TiSn2(010) in Fddd, 4.8 Å thick film
functional: PET-OMAD-S (machine-learned potential)
surface energy: 1.05 J/m²